{"formula": "Co4PtNiAl2", "sg": "Cmmm", "xc": "PBEsol", "unit cell dimension a [Å]": 5.065, "lattice parameter b [Å]": 7.230, "unit-cell edge length c [Å]": 5.093, "theoretical density [g/cm³]": 9.677, "mean nearest-neighbour (NN) spacing [Å]": 2.472}
{"formula": "Co-Al compound Co6Al", "sg": "R-3, rhombohedral", "case": "at 1.5 GPa", "xc": "r2SCAN", "unit cell dimension a [Å]": 10.49, "unit-cell edge length c [Å]": 2.470, "theoretical density [g/cm³]": 8.062, "mean nearest-neighbour (NN) spacing [Å]": 2.417, "smallest first-neighbour distance of cobalt [Å]": 2.409, "longest Co–neighbour distance in the first coordination sphere [Å]": 2.884}